4H-SiC in P6₃mc, hexagonal, sodium on the carbon site, Wyckoff site 2b, CN = 4 (Si), d_avg = 1.88 Å, elemental reservoirs by DFT-HSE06 (remark: not checked against measurements) -> formation energy with the Fermi level at midgap 9.27 eV, lowest-formation-energy charge state at midgap 2 e, formation energy in the +3 charge state with the Fermi level at the valence band maximum 4.99 eV, formation energy in the +2 charge state with the Fermi level at the valence band maximum 6.13 eV, formation energy in the +1 charge state with the Fermi level at the valence band maximum 7.71 eV, formation energy in the 0 charge state with the Fermi level at the valence band maximum 9.98 eV
HfZrO4 in P-1, Er on Zr's site, an ordered alloy, with the pure elements as reservoirs by r²SCAN with HSE06 band edges (remark: the guest's 4f shell is frozen; not checked against measurements) -> formation energy with the Fermi level at midgap 0.88 eV, lowest-formation-energy charge state at midgap -1 e
c-Si, interstitial argon atom, μ_i = μ_i(pure element) for every species by rev-vdW-DF2 with HSE06 band edges (remark: a lower state may be missing; not checked against measurements) -> formation energy with the Fermi level at midgap 5.96 eV, lowest-formation-energy charge state at midgap 0.00 e
zircon-type HfSiO₄, niobium on the hafnium site, μ_i = μ_i(pure element) for every species by rev-vdW-DF2 with HSE06 band edges (remark: not checked against measurements) -> formation energy with the Fermi level at midgap 3.29 eV, lowest-formation-energy charge state at midgap 1 e
2H-MoTe₂, hafnium on the molybdenum site, μ_i = μ_i(pure element) for every species by DFT-HSE06 (remark: a hybrid suits this metal reservoir poorly; not checked against measurements) -> formation energy with the Fermi level at midgap -1.12 eV, lowest-formation-energy charge state at midgap -1 e, formation energy in the 0 charge state with the Fermi level at the valence band maximum -0.84 eV, formation energy in the -1 charge state with the Fermi level at the valence band maximum -0.52 eV, formation energy in the -2 charge state with the Fermi level at the valence band maximum 0.17 eV
FeSi-type RuSi in P213, interstitial Co, with the pure elements as reservoirs by r²SCAN with HSE06 band edges (remark: an unsure finite-size correction; a lower state may be missing; not checked against measurements) -> formation energy with the Fermi level at midgap 3.17 eV, lowest-formation-energy charge state at midgap 1 e
beta-Ga2O3 in C2/m, interstitial Ti, with the pure elements as reservoirs by rev-vdW-DF2 with HSE06 band edges (remark: a lower state may be missing; an unsure finite-size correction; not checked against measurements) -> formation energy with the Fermi level at midgap -3.21 eV, lowest-formation-energy charge state at midgap 4 e
AlIn₃As₄ in P-43m, cubic, tungsten on the aluminum site, atomically ordered alloy, each species in equilibrium with its pure elemental phase by rev-vdW-DF2 with HSE06 band edges (remark: not checked against measurements) -> formation energy with the Fermi level at midgap 3.40 eV, lowest-formation-energy charge state at midgap 1 e
cubic Sc₂O₃, boron on the oxygen site, growth conditions chosen to minimise the dopant's formation energy, chemical potentials of -1.35 eV (B) and -6.43 eV (O) referenced to the elements by r²SCAN with HSE06 band edges (remark: not checked against measurements) -> formation energy with the Fermi level at midgap 0.93 eV
sinoite (Si₂ON₂), lanthanum on the silicon site, μ_i = μ_i(pure element) for every species by r²SCAN with HSE06 band edges (remark: not converged with the cell's size; not checked against measurements) -> formation energy with the Fermi level at midgap 2.61 eV, lowest-formation-energy charge state at midgap -1 e
zinc-blende BN, nickel on the boron site, μ_i = μ_i(pure element) for every species by r²SCAN with HSE06 band edges (remark: not converged with the cell's size; not checked against measurements) -> formation energy with the Fermi level at midgap 6.89 eV, lowest-formation-energy charge state at midgap 0.00 e
cubic AlAs, hafnium on the aluminum site, μ_i = μ_i(pure element) for every species by DFT-HSE06 (remark: a hybrid suits this metal reservoir poorly; not checked against measurements) -> formation energy with the Fermi level at midgap 0.89 eV, lowest-formation-energy charge state at midgap 1 e, formation energy in the +1 charge state with the Fermi level at the valence band maximum -0.16 eV, formation energy in the 0 charge state with the Fermi level at the valence band maximum 1.63 eV
ferroelectric LiNbO3 in R3c, Cl on O's site, with the pure elements as reservoirs by DFT-HSE06 (remark: not checked against measurements) -> formation energy with the Fermi level at midgap 1.79 eV, lowest-formation-energy charge state at midgap 1 e, formation energy in the +1 charge state with the Fermi level at the valence band maximum -0.82 eV, formation energy in the 0 charge state with the Fermi level at the valence band maximum 3.72 eV
GeSi3 in P-4m2, Ru on Ge's site, an ordered alloy, with the pure elements as reservoirs by r²SCAN with HSE06 band edges (remark: not checked against measurements) -> formation energy with the Fermi level at midgap 0.83 eV, lowest-formation-energy charge state at midgap 0.00 e
ZrO₂ in P4₂/nmc, tetragonal, nickel on the zirconium site, μ_i = μ_i(pure element) for every species by r²SCAN with HSE06 band edges (remark: not checked against measurements) -> formation energy with the Fermi level at midgap 8.67 eV, lowest-formation-energy charge state at midgap -2 e
Al₇InN₈ in Cm, monoclinic, silicon on the nitrogen site, atomically ordered alloy, substitution at the 2a Wyckoff site, 4 neighbouring Al atoms, average site–Al distance 1.94 Å, atoms exchanged with the pure elements by rev-vdW-DF2 with HSE06 band edges (remark: not checked against measurements) -> formation energy with the Fermi level at midgap 7.30 eV, lowest-formation-energy charge state at midgap 0.00 e